Calculated properties

HSE predicts that a near-interface V_Ga at the Al2O3/In0.5Ga0.5As(001) interface, As-terminated (2.4 Å into the In0.5Ga0.5As from interface 1, the upper As-terminated (001) face of In0.5Ga0.5As against Al2O3, at a site bonded to 4 As) (remark: one site in one model; one charge is only metastable; includes a wider rearrangement of the stack; not converged with the cell's size; a lower state of another sort isn't counted; this method missed its lab check; includes rebonding) has an ε_vert(0→-1) − E_VBM(In0.5Ga0.5As) of 0.51 eV, a Franck-Condon shift in the final state of the 0 → -1 charge transition of 1.17 eV and a ΔQ between the relaxed geometries of charge states 0 and -1 of 32.5 amu^½ Å.